Crystal, Space group, Functional, Density [g/cm³], Energy above competing phases [meV/atom], Cohesive energy [eV/atom]
rhombohedral ScBiTe3, "R3m, no. 160", r²SCAN, 6.33, 26, 3.46
tetragonal TiCu4Te4, "I-42m, no. 121", r²SCAN+rVV10, 6.42, 16, 3.82